We ran ωB97M(2) with measured sublimation enthalpies on the reaction Rh(hfac)(CO)2(g) + 2 NH3(g) → Rh(s) + CF3CHO(g) + 2 HCN(g) + 3 CO(g) + 1/2 H2(g) + 3 HF(g) (hfac: hexafluoroacetylacetonate) (remark: the same calculation in ωB97M-V missed its lab check) and found that its enthalpy of reaction at 298 K is 3.46 eV.
When the overall reaction Ru(CO)₅(g) + 5 O₃(g) → Ru(s) + 5 CO₂(g) + 5 O₂(g) is calculated with ωB97M-V with measured sublimation enthalpies (remark: this method missed its lab check), the enthalpy of reaction at 298 K is -22.50 eV.
When the reaction Ru(acac)3(g) + SiH3CH3(g) → RuSi(s) + 2 CH2CCCCH2(g) + 6 CO(g) + 19/2 H2(g) (acac: acetylacetonate) is calculated with ωB97M-V with measured sublimation enthalpies and rev-vdW-DF2's formation energy of the solid (remark: this method missed its lab check), the enthalpy of reaction at 298 K is 13.13 eV.
When the reaction Ir(C2H4)2(acac)(g) + 3 NH3(g) → Ir(s) + 2 C2H4(g) + 3 HCN(g) + 2 CO(g) + 13/2 H2(g) (acac: acetylacetonate) is calculated with ωB97M-V with measured sublimation enthalpies (remark: this method missed its lab check), the enthalpy of reaction at 298 K is 7.28 eV.
We ran ωB97M-V with measured sublimation enthalpies on the reaction MoO2(acac)2(g) + 4/3 AlH3(N(CH3)3)(g) → Mo(s) + 4/3 AlH2(acac)(g) + 4/3 N(CH3)3(g) + 10/3 CO(g) + 3 H2(g) (acac: acetylacetonate) (remark: this method missed its lab check) and found that its enthalpy of reaction at 298 K is 1.47 eV.
We ran ωB97M(2) with measured sublimation enthalpies and rev-vdW-DF2's formation energy of the solid on the gas-to-solid reaction forming one MoSi₂(s) from MoF₅(g) and 13/2 SiH₂Cl₂(g), with 13/4 SiCl₄(g), 5/4 SiF₄(g) and 13/2 H₂(g) as by-products (remark: the same calculation in ωB97M-V missed its lab check) and found that its enthalpy of reaction at 298 K is -8.91 eV.
We ran CCSD(T) with measured sublimation enthalpies and rev-vdW-DF2's formation energy of the solid on the reaction 2 RuCl4(g) + 14 SiH3Cl(g) → Ru2Si3(s) + 11 SiCl2(g) + 21 H2(g) and found that its enthalpy of reaction at 298 K is 0.45 eV.
We ran CCSD(T) with measured sublimation enthalpies and rev-vdW-DF2's formation energy of the solid on the reaction Ti(C6H6)2(g) + 2 SiH4(g) → TiSi2(s) + 2 C6H6(g) + 4 H2(g) and found that its enthalpy of reaction at 298 K is -2.06 eV.
When the reaction NiCl2(g) + 15/4 SiH3Cl(g) → NiSi2(s) + 1/2 SiCl4(g) + 5/4 SiHCl3(g) + 5 H2(g) is calculated with ωB97M-V with measured sublimation enthalpies and rev-vdW-DF2's formation energy of the solid (remark: this method missed its lab check), the enthalpy of reaction at 298 K is -4.39 eV.
When the reaction 7 AlH3(N(CH3)3)(g) + Ti(CH3)Cl3(g) → Al3Ti(s) + AlH2(CH3)(g) + 3 AlH2Cl(g) + 7 N(CH3)3(g) + 13/2 H2(g) is calculated with ωB97M(2) with measured sublimation enthalpies and rev-vdW-DF2's formation energy of the solid (remark: the same calculation in ωB97M-V missed its lab check), the enthalpy of reaction at 298 K is 2.53 eV.
When the reaction Ru(CO)4(g) + 2 [Al(CH3)2Cl]2(g) → RuAl2(s) + 2 Al(CH3)Cl2(g) + 4 CO(g) + 6 CH3(g) is calculated with ωB97M(2) with measured sublimation enthalpies and rev-vdW-DF2's formation energy of the solid (remark: the same calculation in ωB97M-V missed its lab check), the enthalpy of reaction at 298 K is 12.39 eV.
When the reaction Ni(Me-amd)2(g) + 5 AlH3(N(CH3)3)(g) → NiAl3(s) + 2 AlH2(Me-amd)(g) + 5 N(CH3)3(g) + 11/2 H2(g) (Me-amd: N,N'-dimethylacetamidinate) is calculated with ωB97M(2) with measured sublimation enthalpies and rev-vdW-DF2's formation energy of the solid (remark: the same calculation in ωB97M-V missed its lab check), the enthalpy of reaction at 298 K is -2.61 eV.
We ran ωB97M-V with measured sublimation enthalpies on the reaction [AlH(CH3)2]2(g) + 1/2 [NiCl2]2(g) → Ni(s) + Al(CH3)3(g) + Al(CH3)Cl2(g) + H2(g) (remark: this method missed its lab check) and found that its enthalpy of reaction at 298 K is -2.24 eV.
When the reaction Sc(MeCp)3(g) + 3/2 [AlCl3]2(g) + 3 H2(g) → Al3Sc(s) + 3 cyclo[C(CH2)CHCHCHCH](g) + 9 HCl(g) is calculated with ωB97M(2) with measured sublimation enthalpies and rev-vdW-DF2's formation energy of the solid (remark: the same calculation in ωB97M-V missed its lab check), the enthalpy of reaction at 298 K is 16.77 eV.
We ran ωB97M(2) with measured sublimation enthalpies and rev-vdW-DF2's formation energy of the solid on the reaction 6 Al(CH3CH(CH2)CH3)3(g) + Ru(chd)(CO)3(g) → RuAl6(s) + C6H6(g) + 9 CH3CH(CH3)CH3(g) + 9 CH3C(CH2)CH3(g) + 3 CO(g) + H2(g) (chd: 1,3-cyclohexadiene) (remark: the same calculation in ωB97M-V missed its lab check) and found that its enthalpy of reaction at 298 K is 0.49 eV.
When the reaction NbH3Cp2(g) + 2 SiH4(g) → NbSi2(s) + 5 C2H2(g) + 11/2 H2(g) is calculated with CCSD(T) with measured sublimation enthalpies and rev-vdW-DF2's formation energy of the solid, the enthalpy of reaction at 298 K is 8.07 eV.
We ran ωB97M(2) with measured sublimation enthalpies and rev-vdW-DF2's formation energy of the solid on the reaction Ta(CH3O)5(g) + 4 [Al(N(CH3)2)3]2(g) → Al3Ta(s) + 5 Al(N(CH3)2)2(CH3O)(g) + 14 CH3NCH2(g) + 7 H2(g) (remark: the same calculation in ωB97M-V missed its lab check) and found that its enthalpy of reaction at 298 K is 26.65 eV.
When the reaction 3 Rh(CH2CHCH2)3(g) + 4/3 Si3H8(g) → Rh3Si4(s) + 9 CH3CHCH2(g) + 5/6 H2(g) is calculated with ωB97M(2) with measured sublimation enthalpies and rev-vdW-DF2's formation energy of the solid (remark: the same calculation in ωB97M-V missed its lab check), the enthalpy of reaction at 298 K is -11.32 eV.
When the reaction 3 IrCp(CO)2(g) + 10 SiH2I2(g) → Ir3Si5(s) + 3 CpH(g) + 5 SiI4(g) + 6 CO(g) + 17/2 H2(g) is calculated with ωB97M(2) with measured sublimation enthalpies and rev-vdW-DF2's formation energy of the solid (remark: the same calculation in ωB97M-V missed its lab check), the enthalpy of reaction at 298 K is -0.95 eV.
When the reaction Ti(C6H6)2(g) + Al(CH3)3(g) → TiAl(s) + 2 C6H6(g) + 3/4 C2H4(g) + 3/2 CH4(g) is calculated with ωB97M(2) with measured sublimation enthalpies and rev-vdW-DF2's formation energy of the solid (remark: the same calculation in ωB97M-V missed its lab check), the enthalpy of reaction at 298 K is -0.92 eV.
When the reaction Ni(PF3)4(g) + 1/2 [AlI3]2(g) + 3/2 H2(g) → NiAl(s) + 4 PF3(g) + 3 HI(g) is calculated with CCSD(T) with measured sublimation enthalpies and rev-vdW-DF2's formation energy of the solid, the enthalpy of reaction at 298 K is 3.92 eV.
When the reaction WOF4(g) + 5 SiH4(g) → WSi2(s) + 2 SiF2(g) + SiO(g) + 10 H2(g) is calculated with ωB97M(2) with measured sublimation enthalpies and rev-vdW-DF2's formation energy of the solid (remark: the same calculation in ωB97M-V missed its lab check), the enthalpy of reaction at 298 K is -0.45 eV.
When the reaction CoCp(CO)2(g) + 2 SiH3CH3(g) → CoSi2(s) + 7/2 C2H2(g) + 2 CO(g) + 5 H2(g) is calculated with ωB97M-V with measured sublimation enthalpies and rev-vdW-DF2's formation energy of the solid (remark: this method missed its lab check), the enthalpy of reaction at 298 K is 6.67 eV.
When the overall reaction TiCl₄(g) + 3 SiH₂Cl₂(g) = TiSi(s) + 2 SiCl₂(g) + 6 HCl(g) is calculated with CCSD(T) with measured sublimation enthalpies and rev-vdW-DF2's formation energy of the solid, the enthalpy of reaction at 298 K is 7.04 eV.
We ran ωB97M(2) with measured sublimation enthalpies and rev-vdW-DF2's formation energy of the solid on the reaction 11 Al(C2H5)3(g) + [RuCl4]2(g) → Ru2Al3(s) + 8 Al(C2H5)2Cl(g) + 17/2 C2H4(g) + 17/2 C2H6(g) (remark: the same calculation in ωB97M-V missed its lab check) and found that its enthalpy of reaction at 298 K is -16.02 eV.
We ran ωB97M-V with measured sublimation enthalpies and rev-vdW-DF2's formation energy of the solid on the reaction TaCp(CO)4(g) + 2/3 Si3H8(g) → TaSi2(s) + 5/2 C2H4(g) + 4 CO(g) + 1/6 H2(g) (remark: this method missed its lab check) and found that its enthalpy of reaction at 298 K is 0.04 eV.
We ran ωB97M-V with measured sublimation enthalpies and rev-vdW-DF2's formation energy of the solid on the reaction 2 Al(CH3CH(CH2)CH3)3(g) + RhCp(CO)2(g) → RhAl(s) + AlCp(g) + 6 CH3C(CH2)CH3(g) + 2 CO(g) + 3 H2(g) (remark: this method missed its lab check) and found that its enthalpy of reaction at 298 K is 2.87 eV.
When the reaction 1/2 [RhCl(PF3)2]2(g) + 3/2 SiH2Cl2(g) → RhSi(s) + 2 PF3(g) + 1/2 SiCl2(g) + 3 HCl(g) is calculated with ωB97M-V with measured sublimation enthalpies and rev-vdW-DF2's formation energy of the solid (remark: this method missed its lab check), the enthalpy of reaction at 298 K is 1.15 eV.